Calculated properties

| compound | symmetry | case | method | remark | result |
|---|---|---|---|---|---|
| aqueous cleavage of the Si-O bond of SiF3-OAl(OH)3⁻ (a cluster model of a silicate of Al) by F⁻ | - | with 3 extra explicit water molecules and 1 M etchant, via an associative route | PBE0-D3(BJ)/SMD//B3LYP-D4 | this method missed its lab check; the change with temperature is unreliable; continuum solvation is poor at so high a charge; the metal has fewer neighbors than in many solids, so may react far more easily than its film; the metal may hold too few waters; forms with a further bridge, which can be much lower, were left out | log₁₀(k_TST/s⁻¹) per bond (80 °C, [etchant] = 1 M) 3.2 |
| interfacial B in the Cu(111)/Ta-TaN(0001) coincidence interface (Ta-terminated TaN, WC structure type) | - | 1 solute per 0.66 nm², 4:3 surface unit cell match, twist angle 30°, TaN strain -0.6% and -0.6% | r2SCAN meta-GGA | not checked against measurements; an idealized interface, with no sites tried inside the TaN; the host has moments that may be an artifact; the conductor would break within itself first | surface segregation energy of an interstitial solute from bulk Cu onto the TaN fracture surface (< 0 when bound) -1.65 eV |
| o-HfO2 | Pca2_1, orthorhombic | Ti on the Hf site, charge -1, spin 1/2, about C1 symmetry, nucleus: O with 1 Ti at 2.12 Å and 3 Hf at 2.12 to 2.22 Å, 2.12 Å from the atom with the most spin | DD-PBE0 on HSE06 geometries | the electron may be partly the host's own | ¹⁷O hyperfine coupling (Axx + Ayy + Azz)/3 2.43 MHz; A_dip(¹⁷O) (A∥ = A_iso + 2A_dip) -1.45 MHz; oxygen-17 quadrupole coupling constant (QCC) -1.24 MHz; local spin population from Voronoi analysis 0.011 electrons |
| amorphous multicomponent oxide with In, Ga and Zn cations in a mole ratio of 3:2:1 | - | O atom (bonded to 2 In, 1 Ga and 1 Zn; 2.80 Å from the defect) at an O vacancy (charge 0; the missing O was bonded to 3 In and 1 Zn; nearest metals In at 1.9 Å, Zn at 1.9 Å, In at 2.1 Å, In at 3.2 Å and Zn at 3.5 Å) | HSE06 on r2SCAN geometries | such values missed their lab check; a learned potential made the glass; it may ionize in a larger cell; the sign means little, as η is near 1 | ¹⁷O QCC (C_Q) 1.63 MHz |
| gas-phase ligand exchange Pt(MeCp)(CH3)3 + GeH4 → PtH(MeCp)(CH3)2 + GeH3CH3 | - | - | PBE0-D3(BJ)//ωB97X-D3(BJ) | not checked against measurements | heat of reaction ΔH at 298 K -42.5 kJ/mol |
| otherwise hydrogen-covered germanium (001)-(2×1) surface | - | reaction C(CH3)3* → H* + CH2C(CH3)2(g) (β-hydride elimination; the group's β H atom goes to the Ge atom that bore the alkyl) at the two atoms of one dimer (Ge-C(CH3)3 and Ge-H), cell cross-section 2.56 nm² parallel to the surface | rev-vdW-DF2//r2SCAN+rVV10 | not checked against measurements | overall reaction energy, products separated 1.26 eV |
| adsorbate-free Mo (110) facet | - | O atom (bonded to H and C, and to 2 Mo of the surface) of intact adsorbed tBuOH, coverage 0.89 × 10¹⁴ cm⁻² | r2SCAN ΔSCF on r2SCAN+rVV10 geometries | its lab check passed, but had no case like this | O 1s core-level binding energy relative to EF (calibrated against one experimental peak) 533.41 eV |
| Ta(NtBu)(NEt2)3 adsorbed on Si(111), with one CH3 on each top Si atom | - | coverage 0.65 per nm², intact | r2SCAN+rVV10 | not checked against measurements | adsorbate binding energy Eb (more negative = stronger binding) -0.81 eV |
| AlN(0001) with a 3:4 ratio of adsorbed F to top-layer Al | - | surface Al atom (bonded to 3 N, and to C of the adsorbate; 1.7 Å below the adsorbate-free surface's top heavy atom; Al-N 1.90 to 1.91 Å, Al-adsorbate C 2.08 Å) beside intact adsorbed GaMe3, coverage 1.00 × 10¹⁴ cm⁻² | r2SCAN ΔSCF on r2SCAN+rVV10 geometries | its lab check passed, but had no case like this; the slab has an unscreened polarization field; the slab's own field lowers the top's lines by roughly 0.55 eV against the substrate's; at best metastable, as a reacted form is lower; a bond of the surface opens | ΔBE(Al 2p3/2) vs. the substrate peak -0.14 eV; Al 2p3/2 initial-state shift vs. the substrate line -0.18 eV |
| Hf0.5Zr0.5O2, tetragonal, S.G. P42/nmc, cation sites 9.38% La and 9.38% V | - | zero stress, one Hf13Zr13La3V3O64 special quasirandom structure (SQS) | HSE06 hybrid DFT | not checked against measurements; the tetragonal cell is distorted, and is tetragonal only on average | ⟨ε∞⟩ 4.61 |
| free-standing (101) slab of tetragonal (P42/nmc) Hf0.5Zr0.5O2 with 5 cation layers | - | 4 NH-for-O substitution(s) per 45 Å² surface cell on each side, layer-by-layer Hf/Zr ordering, indices of the 3.6 × 3.6 × 5.2 Å bulk cell | r2SCAN+rVV10 | not checked against measurements; sensitive to the arrangement of H | layer-resolved ECoN, cation layer 1 from the higher-E_vac surface 5.8; layer-resolved ECoN, cation layer 2 from the higher-E_vac surface 6.3 |
| H2O2 on Ir(111) + 2.5 Me-amd/nm² precoverage | - | 1.61 nm² cell, Me-amd: N,N'-dimethylacetamidinate | rev-vdW-DF2 | this method missed its lab check on clean surfaces | adsorption energy ΔE_ads (exothermic negative) -0.87 eV |
| hydroxylated α-cristobalite SiO2(101) (single silanols, 4.9 OH/nm²) | - | reaction O-SiHCl2* + N2O → O-SiCl2(OH)* + N2 (oxidant's insertion; following O-H* + SiHCl3 → O-SiHCl2* + HCl; the grafted Si is bonded to one O of the surface), calculated in a cell of 1.63 square nanometers | HSE06-D3(BJ)//r2SCAN+rVV10 | - | calculated thin-slab Eg including surface states prior to reaction 7.79 eV; E_HOMO − E_vac of the slab before the reaction step -9.01 eV; energy of the slab's lowest unoccupied state relative to the vacuum level before reaction -1.22 eV; calculated transition-state bandgap of the thin slab with surface states included 4.55 eV; calculated post-reaction bandgap of the thin slab with surface states included and any volatile product desorbed 7.44 eV; slab HOMO energy vs. vacuum after reaction (any gas-phase product removed) -8.59 eV |
| Pd_Al in Al(111) (site depth 4.7 Å) | - | - | BEEF-vdW on rescaled rev-vdW-DF2 geometries | the same calculation in rev-vdW-DF2 missed its lab check on pure metals | formation energy of substitutional Pd on the Al site (referenced to the elemental solids) -1.40 eV |
| third transition state in the aqueous cleavage of the Si-H bond of SiH3-H by water (helped by NH3) | - | 3 further explicit waters, etchant at 1 mol/L, associative path; at this point: H transfer | ωB97M-V/SMD//B3LYP-D4 | - | IAO partial charge of the central Si 1.01 e; IAO charge q(H) of the leaving atom -0.46 e |
| (0001) face of 4H-SiC with one hydrogen atom bonded to every surface silicon atom | - | etch step (*C)2SiF2 + HF(g) → (*C)SiF3 + *CH (HF breaking the Si-C back bond; once the site has reacted with 1 HF), computational cell spanning 0.98 nm² in the surface plane | r2SCAN+rVV10 | on the hexagonally stacked one of this polytype's two terraces; other bonds change too | length of the newly formed Si–F bond in the product 1.58 Å; length of the newly formed C–H bond in the product 1.08 Å |